Calculated properties

Q: What does LAK ΔSCF on r2SCAN geometries give for a Ga atom (with a share of the trapped electrons; neighbours O at 1.87 and 2.03 Å; nearest metal Zn at 2.53 Å; 3.81 Å from the defect) at interstitial H (charge -1; as a hydroxyl; nearest metals Ga at 2.2 Å, Zn at 2.4 Å, In at 2.7 Å, Ga at 2.8 Å and Zn at 2.9 Å) in InGaZnO$_{4}$ (amorphous, low density, 5.53 g/cm³) (remark: not checked against measurements; a learned potential made the glass; metals trap two of the electrons, and in HSE06 such forms are almost never as stable as charge +1; includes a lasting rearrangement of the glass; without the cell's charged background, about 0.2 eV higher per unit of positive charge)?
A: The XPS chemical shift ΔE$_{b}$ of the Ga 2p level relative to its mean in the defect-free film is 0.34 eV.

Q: What does HSE06 ΔSCF on r2SCAN geometries give for Al on Ga's site next to F on O's site in beta-Ga2O3 in C2/m (charge +1, on the Ga site with 6 O at 1.94 to 2.07 Å and the O site with 3 Ga at 1.84 to 1.94 Å, atom: Ga with 3 O at 1.80 to 1.82 Å and 1 F at 1.95 Å, 2.0 Å from the defect) (remark: such values missed their lab check, which had only other elements)?
A: The Ga 2p binding energy shift with respect to the corresponding site in the pristine bulk is 1.07 eV and the Ga 2p BE shift referenced to the mean over Ga sites in the pristine host is 1.11 eV.